Calculated properties

formula  space group  system  functional  result
AlP0.892As0.108  F-43m  random alloy  r²SCAN  mixing energy per atom (ΔE_mix) 2.0 meV per atom; mixing enthalpy interaction parameter 0.041 eV per shared site; theoretical density 2.50 g/cm^3; volume expansion relative to Vegard's rule -0.1 %
GdGaxSc1−xO3 (x = 0.875)  #62  random substitutional alloy  r²SCAN  mixing energy per atom (ΔE_mix) 3.4 meV per atom; mixing enthalpy interaction parameter 0.153 eV per shared site; net magnetic spin moment μ_spin 0.00 μB per atom; theoretical density 7.93 g/cm^3; volume expansion relative to Vegard's rule 0.1 %